DFT results

[r²SCAN-D4//ωB97X-D3(BJ)] gaseous MoCl(OMe)⁻, sextet, anion of: chloro(methoxo)molybdenum: electronic spin-state splitting E_quartet − E_sextet = 0.68 eV
[r²SCAN-D4//ωB97X-D3(BJ)] gaseous FeO2⁻, sextet, anion of: iron dioxide (remark: a ground state's spin is unsure): electronic spin-state splitting E_quartet − E_sextet = -0.13 eV, doublet–sextet electronic energy gap, E(doublet) − E(sextet) = 0.05 eV
[r²SCAN-D4//ωB97X-D3(BJ)] gaseous MnOCl⁺, sextet, rearranged, cation of: chlorooxomanganese (remark: the quartet is spin-contaminated, so the true gap may differ much; a ground state's spin is unsure): electronic spin-state splitting E_quartet − E_sextet = -0.55 eV
[r²SCAN-D4//ωB97X-D3(BJ)] gaseous Mo(PMe3)2⁻, sextet, anion of: bis(trimethylphosphine)molybdenum (remark: a ground state's spin is unsure; more diffuse functions might bind the anion more; the ion is at best metastable): electronic spin-state splitting E_quartet − E_sextet = 0.13 eV
[B2GP-PLYP-D3(BJ)//ωB97X-D3(BJ)] gaseous Fe(acac)2⁺, sextet, cation of: bis(acetylacetonato)iron: electronic spin-state splitting E_quartet − E_sextet = 0.41 eV
[B2GP-PLYP-D3(BJ)//ωB97X-D3(BJ)] gaseous Mo(PMe3)⁻, sextet, anion of: (trimethylphosphine)molybdenum (remark: the quartet is spin-contaminated, so the true gap may differ much; spin-contaminated; an electronic state is unsure): electronic spin-state splitting E_quartet − E_sextet = 0.13 eV
[r²SCAN-D4//ωB97X-D3(BJ)] gaseous RuI2⁺, sextet, cation of: ruthenium diiodide (remark: a ground state's spin is unsure): electronic spin-state splitting E_quartet − E_sextet = 0.03 eV
[r²SCAN-D4//ωB97X-D3(BJ)] gaseous Mo(CO)(PF3)⁺, sextet, cation of: carbonyl(trifluorophosphine)molybdenum (remark: a ground state's spin is unsure): electronic spin-state splitting E_quartet − E_sextet = 0.01 eV